First-principles data

| Compound | Symmetry | System | Method | Remark | Result |
|---|---|---|---|---|---|
| molecular O2 at an interstitial site in a-InGaZnO4 with a reduced density of 5.53 g/cm³ | - | at a site beside a void where it rests at charge 0 as a triplet O2 molecule, with O bonded to no metal, and O bonded to Zn at 2.28 Å | DD-PBE0 | a learned potential made the glass; not checked against measurements, and a related check on crystals missed; one site in one model | charge-state transition level (0/2−) under the CBM 0.93 eV; charge-state transition level (0/1−) under the CBM 1.28 eV; charge-state transition level (1−/2−) under the CBM 0.58 eV |
| bare monoclinic HfO2(-111) substrate | - | ordered monolayer of the amine C10H6F17N (R-NH2 → RNH2*, R = 1H,1H,2H,2H-perfluorodecyl), 3.44 molecules per nm², 3 per cell | rev-vdW-DF2 | this kind of calculation missed its lab check | SAM thickness (uncoated surface's top atom to molecules' top atom, H atoms excluded) 12.9 Å |
| bixbyite In2O3 | Ia-3, #206 | manganese-for-indium substitution (MnIn), charge 0, spin 2, on the In site with 6 O at a mean 2.19 Å, about C2 symmetry, nucleus: In with 6 O at 2.13 to 2.28 Å, 3.77 Å from the atom with the most spin, mean of 2 alike | r2SCAN on HSE06 geometries | - | quadrupolar coupling constant CQ of ¹¹⁵In 167 MHz; spin density integrated over the atom's Voronoi cell 0.003 electrons |
| Si | - | boron-chromium pair (B_Si–Cr_i), charge +1, spin 2, about Cs symmetry, nucleus: Si with 1 B at 2.09 Å and 3 Si at 2.39 Å, 4.32 Å from the atom with the most spin | r2SCAN on HSE06 geometries | the isotropic part lacks core polarization | ²⁹Si isotropic hyperfine coupling constant -6.69 MHz; silicon-29 dipolar hyperfine coupling constant (A∥ − A_iso)/2 -0.15 MHz |
| (101) face of alpha-cristobalite SiO2 carrying 4.9 hydroxyls per square nanometre as single silanols | - | Mg atom (in C6H18HfMgN3O; bonded to O and N, and to 2 O of the surface) of the adsorbed product of the step Mg-O-H* + Hf(NMe2)4 → Mg-O-Hf(NMe2)3* + HNMe2 (earlier: MgCp2 binds at O-H and loses Cp as CpH, then H2O replaces the grafted group's Cp with OH, releasing CpH), coverage 0.61 per nm² | r2SCAN+rVV10 | the product may have lower forms | magnesium–oxygen bond length 1.95 Å; magnesium–nitrogen bond length 2.19 Å; d_min(Mg_ads–O_surf) 1.85 Å; distance from Mg to the farthest surface O atom bonded to it 2.08 Å; height h above the top non-H atom of the adsorbate-free slab 0.7 Å |
| rearranged form of bare C54-TiSi2(001), after adsorbing 3.8 H per nm² | - | removal of one surface atom as Ti(g), 1.57 nm² cell | r2SCAN+rVV10 | not checked against measurements; an upper bound | lowest removal energy found among the sites, with any ligands supplied by the surface 6.36 eV |
| Mn at the Mo(110)/TiN(111) coincidence interface with Ti-terminated TiN | - | one solute atom per 0.98 nm², matched at 14:13 surface cells, rotated by 0.8°, TiN strained by 0.2% and -2.7% | RPBE | not checked against measurements; an idealized interface, with no sites tried inside the TiN | E_seg at the most favorable segregation site, relative to a substitutional site in bulk Mo (negative if bound) -0.12 eV |
| O interstitial in amorphous In-Ga-Zn-O (In:Ga:Zn = 2:1:1) | - | at a site where it rests at charge 0 as a peroxide ion, with O bonded to Zn at 2.06 Å, In at 2.18 Å, In at 2.40 Å, and O bonded to In at 2.16 Å, In at 2.19 Å, Zn at 2.28 Å | HSE06 (relaxed in HSE06) | a learned potential made the glass; not checked against measurements, and a related check on crystals missed; the RPA puts such levels lower in energy; one site in one model | charge-state transition level (0/2−) under the CBM 0.83 eV |
| the gas-phase dissociative electron attachment e⁻ + Sn(OAc)2 → Sn(OAc) + OAc⁻ | - | - | PBE0-D3(BJ)//ωB97X-D3(BJ) | not checked against measurements | thermodynamic threshold (T = 0 K) 0.96 eV |
| clean molybdenum (110) surface | - | ordered monolayer of the phosphonic acid C12H24F3O3P (R-PO(OH)2 → RPO3H* + ½ H2, R = 12,12,12-trifluorododecyl), 4.77 molecules per nm², 1 per cell | rev-vdW-DF2 | this kind of calculation missed its lab check | SAM thickness (uncoated surface's top atom to molecules' top atom, H atoms excluded) 17.3 Å |
| reaction Ru(chd)(CO)3* + O* → Ru(cyclo[CH2CHCHCHCHCH])(CO)3* + OH* on Ru(0001) precovered with 7.5 O per nm² | - | 1.59 nm² cell, chd: 1,3-cyclohexadiene | harmonic transition-state theory on rev-vdW-DF2 | this method missed its lab check on clean surfaces' barriers; may be too fast, as any rise to the separated fragments isn't counted | log10 of the site-normalized forward rate constant in s⁻¹ at unit coverages, 200 °C -1.3; log10 of the site-normalized forward rate constant in s⁻¹ at unit coverages, 300 °C 1.4; log10 of the site-normalized forward rate constant in s⁻¹ at unit coverages, 400 °C 3.3 |
| clean copper (111) surface | - | ordered monolayer of the alkyne C20H38 (R-C≡CH → RCC* + ½ H2, R = octadecyl), 4.55 molecules per nm², 1 per cell | rev-vdW-DF2 | this kind of calculation missed its lab check | SAM thickness (uncoated surface's top atom to molecules' top atom, H atoms excluded) 19.8 Å |